Pt2Ni3 (001) in C2/m, 4.2 Å thick film / vdW-DF-cx / magnetic moment 0.67 μ_B/atom
L10 FeNi in P4/mmm, (110) surface, 7.0 Å film / r2SCAN / magnetic moment 1.82 μ_B/atom
CoPt2Ni in Cmmm / rVV10 / magnetic moment 0.81 μ_B/atom
MnAs (001) in Pnma, 6.0 Å thick film / AM05 / magnetic moment 1.20 μ_B/atom